First-principles data

a polar o-phase (Pca21) ZrO<sub>2</sub> (001) film with 6 layers of metal ions and vacuum on both sides (in-plane lattice biaxially strained by -1.5%, c is the polar axis, negative face decorated with H⁺ and positive face with OH⁻, each at 1 per 26 Å²) was studied in r²SCAN+rVV10 (remark: the same calculation in HSE06 missed its lab check; sensitive to the arrangement of H; the k-mesh can miss a band edge), where its ionization energy from the bulk VBM at the positive polar surface equals 6.71 eV and its ionisation energy from the bulk band edge (polarisation's negative face) equals 7.17 eV.

Within one-shot HSE06 on r²SCAN+rVV10 orbitals and geometries, a free-standing (100) film of 6 cation layers cut from polar orthorhombic (Pca21) HfO2 (polar axis c, with 1 × (O replaced by 2 F) on each face per 25 Å² cell) (remark: this method missed its lab check; the k-mesh can miss a band edge) is found to have an ionisation energy I from bulk E<sub>v</sub> (mean of top and bottom faces) of 9.05 eV.

Within r²SCAN+rVV10, a free-standing (100) film of 5 cation layers cut from body-centred tetragonal (P42/mnm) GaN (pristine surface, indexed using lattice parameters 5.5, 5.5 and 3.2 Å) (remark: not checked against measurements; the k-mesh can miss a band edge) is found to have a two-surface average ionization energy (IE) of 5.83 eV, an EA (average of both surfaces) of 3.59 eV and a calculated E<sub>g</sub> (counting any surface states) of 2.2 eV.

a free-standing (110) film of 8 cation layers cut from monoclinic (P21/c) Hf0.5Zr0.5O2 (Hf and Zr in alternate planes, at -1.5% biaxial strain, bare) was studied in HSE06 on r²SCAN+rVV10 geometries (remark: not checked against measurements; the k-mesh can miss a band edge), where its surface ionization potential on the side where the vacuum level lies higher equals 6.58 eV, its ionization potential (IP) at the face with the lower vacuum level equals 6.55 eV, its electron affinity χ on the side with the higher vacuum level equals 1.52 eV, its electron affinity χ at the face with the lower vacuum level equals 1.49 eV and its calculated E<sub>g</sub> (counting any surface states) equals 5.1 eV.

a cubic AlN (110) slab model (rock salt, Fm-3m, 6 cation layers, no substrate) (uncovered surfaces) was studied in r²SCAN+rVV10 (remark: not checked against measurements; the k-mesh can miss a band edge), where its two-surface average ionization energy (IE) equals 4.76 eV, its EA (average of both surfaces) equals 3.29 eV and its calculated E<sub>g</sub> (counting any surface states) equals 1.5 eV.

a freestanding anatase-phase (I41/amd) TiO<sub>2</sub> nanosheet with (110) faces and 6 cation layers (uncovered surfaces) was studied in one-shot HSE06 on r²SCAN+rVV10 orbitals and geometries (remark: not checked against measurements; the k-mesh can miss a band edge), where its two-surface average ionization energy (IE) equals 8.08 eV.